Simulation summary

Q: What does PBEsol give for rock salt GaN with Li on 8.33% of the cation sites and Si on 16.7% of the cation sites (stress-free, one quasi-random Ga36Si8Li4N48 cell) (remark: the same calculation in r2SCAN+rVV10 missed its lab check)?
A: The energy relative to the wurtzite phase is 697.5 meV per formula unit.

Q: What does HSE06 on r²SCAN+rVV10 geometries give for layered hexagonal (held flat) Zn0.67Mg0.33O with Y on 12.5% of the cation sites and compensating vacancies on 6.25% of the cation sites (stress-free, one quasi-random Zn23Mg16Y6O48 cell) (remark: not checked against measurements)?
A: The energy relative to the wurtzite phase is 21.1 meV per formula unit.

Q: What does r²SCAN give for planar-constrained hexagonal h-Al0.75Sc0.25N with 4.17% of the cations replaced by Mg and 4.17% by Si (zero stress, one Al32Sc12Si2Mg2N48 special quasirandom structure (SQS)) (remark: not checked against measurements)?
A: The energy relative to the wurtzite phase is 126.4 meV per formula unit.

Q: What does PBEsol give for layered hexagonal (held flat) AlN with Zn on 16.7% of the cation sites and Ge on 16.7% of the cation sites (stress-free, one quasi-random Al32Zn8Ge8N48 cell) (remark: not checked against measurements)?
A: The energy relative to the wurtzite phase is 299.0 meV per formula unit.

Q: What does LDA give for rock-salt AlN co-doped with 8.33 at.% Be and 8.33 at.% Ge (cation basis) (zero stress, one Al40Be4Ge4N48 special quasirandom structure (SQS)) (remark: the same calculation in r2SCAN+rVV10 missed its lab check)?
A: The energy relative to the wurtzite phase is 286.1 meV per formula unit.

Q: What does PBEsol give for planar-constrained hexagonal h-AlN with 12.5% of the cations replaced by B and 12.5% by Gd (zero stress, one Al36B6Gd6N48 special quasirandom structure (SQS)) (remark: not checked against measurements)?
A: The energy relative to the wurtzite phase is 255.9 meV per formula unit.

Task: estimate the r²SCAN+rVV10 result for rock-salt AlN co-doped with 8.33 at.% Ga and 8.33 at.% La (cation basis) (zero stress, one Al40Ga4La4N48 special quasirandom structure (SQS)) (remark: this method missed its lab check).
Answer: energy relative to the wurtzite phase 505.9 meV per formula unit

Task: estimate the HSE06 on r²SCAN+rVV10 geometries result for rock salt Al0.67Sc0.33N with Zn on 4.17% of the cation sites and O on 4.17% of the anion sites (stress-free, one quasi-random Al30Sc16Zn2N46O2 cell) (remark: the same calculation in r2SCAN+rVV10 missed its lab check).
Answer: energy relative to the wurtzite phase 131.4 meV per formula unit

Task: estimate the r²SCAN result for rock-salt GaN co-doped with 4.17 at.% Be and 4.17 at.% Hf (cation basis) (zero stress, one Ga44Be2Hf2N48 special quasirandom structure (SQS)) (remark: the same calculation in r2SCAN+rVV10 missed its lab check).
Answer: energy relative to the wurtzite phase 857.2 meV per formula unit

Task: estimate the PBEsol result for planar-constrained hexagonal h-AlN with 12.5% of the cations replaced by In and 12.5% by Y (zero stress, one Al36In6Y6N48 special quasirandom structure (SQS)) (remark: not checked against measurements).
Answer: energy relative to the wurtzite phase 215.8 meV per formula unit

Task: estimate the r²SCAN+rVV10 result for rock-salt AlN co-doped with 4.17 at.% Ca and 4.17 at.% Sn (cation basis) (zero stress, one Al44Ca2Sn2N48 special quasirandom structure (SQS)) (remark: this method missed its lab check).
Answer: energy relative to the wurtzite phase 340.7 meV per formula unit

Q: What does r²SCAN give for Al0.67Sc0.33N:Si,C (rock salt, Si cation fraction 8.33%, C anion fraction 8.33%) (zero stress, one Al28Sc16Si4C4N44 special quasirandom structure (SQS)) (remark: the same calculation in r2SCAN+rVV10 missed its lab check)?
A: The energy relative to the wurtzite phase is 240.9 meV per formula unit.

Q: What does PBEsol give for rock salt AlN with Be on 12.5% of the cation sites and Ge on 12.5% of the cation sites (stress-free, one quasi-random Al36Be6Ge6N48 cell) (remark: the same calculation in r2SCAN+rVV10 missed its lab check)?
A: The energy relative to the wurtzite phase is 340.4 meV per formula unit.

Task: estimate the r²SCAN+rVV10 result for zinc blende Zn0.67Mg0.33O:S with S on 8.33% of anion sites (zero stress, one Zn32Mg16O44S4 special quasirandom structure (SQS)) (remark: not checked against measurements).
Answer: energy relative to the wurtzite phase 25.9 meV per formula unit

Q: What does LDA give for sphalerite-type BeO with Zn occupying 16.7% of the cation sublattice (zero stress, one Be40Zn8O48 special quasirandom structure (SQS)) (remark: not checked against measurements)?
A: The energy relative to the wurtzite phase is 5.1 meV per formula unit.

Task: estimate the HSE06 on r²SCAN+rVV10 geometries result for zinc and tin co-doped zinc blende GaN, 16.7 at.% Zn and 16.7 at.% Sn on the cation sublattice (zero stress, one Ga32Zn8Sn8N48 special quasirandom structure (SQS)) (remark: not checked against measurements).
Answer: energy relative to the wurtzite phase -2.9 meV per formula unit

Q: What does PBEsol give for rock-salt GaN co-doped with 4.17 at.% Mg and 2.08 at.% Ta (cation basis) (zero stress, one Ga45Mg2TaN48 special quasirandom structure (SQS)) (remark: the same calculation in r2SCAN+rVV10 missed its lab check)?
A: The energy relative to the wurtzite phase is 760.3 meV per formula unit.

Task: estimate the r²SCAN result for layered hexagonal (held flat) AlN with Sr on 4.17% of the cation sites and Si on 4.17% of the cation sites (stress-free, one quasi-random Al44Sr2Si2N48 cell) (remark: not checked against measurements).
Answer: energy relative to the wurtzite phase 294.9 meV per formula unit

Q: What does HSE06 on r²SCAN+rVV10 geometries give for AlN:Si,C (rock salt, Si cation fraction 2.08%, C anion fraction 2.08%) (zero stress, one Al47SiCN47 special quasirandom structure (SQS)) (remark: the same calculation in r2SCAN+rVV10 missed its lab check)?
A: The energy relative to the wurtzite phase is 316.9 meV per formula unit.

Q: What does r²SCAN+rVV10 give for rock-salt AlN co-doped with 8.33 at.% Ca and 8.33 at.% Sn (cation basis) (zero stress, one Al40Ca4Sn4N48 special quasirandom structure (SQS)) (remark: this method missed its lab check)?
A: The energy relative to the wurtzite phase is 337.1 meV per formula unit.

Task: estimate the r²SCAN+rVV10 result for Ca-doped layered hexagonal ZnS (16.7% of cation sites, layers held flat) (zero stress, one Zn40Ca8S48 special quasirandom structure (SQS)) (remark: not checked against measurements).
Answer: energy relative to the wurtzite phase 238.6 meV per formula unit

Q: What does r²SCAN+rVV10 give for planar-constrained hexagonal h-Al0.67Sc0.33N with 8.33% of the cations replaced by Ca and 8.33% by Si (zero stress, one Al24Sc16Si4Ca4N48 special quasirandom structure (SQS)) (remark: not checked against measurements)?
A: The energy relative to the wurtzite phase is 112.1 meV per formula unit.

Task: estimate the LDA result for rock-salt AlN co-doped with 4.17 at.% B and 4.17 at.% Lu (cation basis) (zero stress, one Al44B2Lu2N48 special quasirandom structure (SQS)) (remark: the same calculation in r2SCAN+rVV10 missed its lab check).
Answer: energy relative to the wurtzite phase 244.4 meV per formula unit

Q: What does LDA give for rock salt Al0.75Sc0.25N with Ca on 4.17% of the cation sites and Si on 4.17% of the cation sites (stress-free, one quasi-random Al32Sc12Si2Ca2N48 cell) (remark: the same calculation in r2SCAN+rVV10 missed its lab check)?
A: The energy relative to the wurtzite phase is 94.0 meV per formula unit.

Task: estimate the r²SCAN+rVV10 result for zinc blende AlN:P with P on 2.08% of anion sites (Al48PN47 cell at its equilibrium lattice parameters) (remark: not checked against measurements).
Answer: energy relative to the wurtzite phase 44.9 meV per formula unit

Q: What does HSE06 on r²SCAN+rVV10 geometries give for a zb-AlN supercell with Mg substituted at 12.5% of the cation positions and 4.17% of the N positions emptied to compensate (zero stress, one Al42Mg6N46 special quasirandom structure (SQS)) (remark: not checked against measurements)?
A: The energy relative to the wurtzite phase is 83.9 meV per formula unit.

Q: What does LDA give for zinc blende ZnO with Li on 16.7% of the cation sites and Sc on 16.7% of the cation sites (stress-free, one quasi-random Zn32Li8Sc8O48 cell) (remark: not checked against measurements)?
A: The energy relative to the wurtzite phase is 18.3 meV per formula unit.

Task: estimate the r²SCAN+rVV10 result for rock-salt AlN co-doped with 12.5 at.% Sr and 12.5 at.% Hf (cation basis) (zero stress, one Al36Sr6Hf6N48 special quasirandom structure (SQS)) (remark: this method missed its lab check).
Answer: energy relative to the wurtzite phase 338.4 meV per formula unit

Q: What does r²SCAN+rVV10 give for layered hexagonal (held flat) AlN with Ga on 8.33% of the cation sites and Lu on 8.33% of the cation sites (stress-free, one quasi-random Al40Ga4Lu4N48 cell) (remark: not checked against measurements)?
A: The energy relative to the wurtzite phase is 234.4 meV per formula unit.

Task: estimate the PBEsol result for rock-salt AlN co-doped with 4.17 at.% B and 4.17 at.% La (cation basis) (zero stress, one Al44B2La2N48 special quasirandom structure (SQS)) (remark: the same calculation in r2SCAN+rVV10 missed its lab check).
Answer: energy relative to the wurtzite phase 322.6 meV per formula unit

Task: estimate the PBEsol result for zincblende ZnO with 8.33% Ga and 4.17% charge-compensating vacancies on the cation sublattice (zero stress, one Zn42Ga4O48 special quasirandom structure (SQS)) (remark: not checked against measurements).
Answer: energy relative to the wurtzite phase 17.6 meV per formula unit

Q: What does LDA give for boron and gadolinium co-doped zinc blende AlN, 16.7 at.% B and 16.7 at.% Gd on the cation sublattice (zero stress, one Al32B8Gd8N48 special quasirandom structure (SQS)) (remark: not checked against measurements; sensitive to the k-mesh or electronic state)?
A: The energy relative to the wurtzite phase is 47.4 meV per formula unit.